DFT results

* tetragonal intermetallic Nd2Cu2Cd in P4/mbm, no. 127: r2SCAN meta-GGA width of hyperbolic range 0.00 eV, mean interband ε2 from 800 to 2500 nm 40
* Sr2CeS4 in Pbam: r2SCAN+rVV10 gap slope with pressure 16.0 meV/GPa, theoretical gap slope with log volume -0.85 eV, theoretical least direct gap slope with log volume -0.88 eV, hydrostatic bulk modulus 52.9 GPa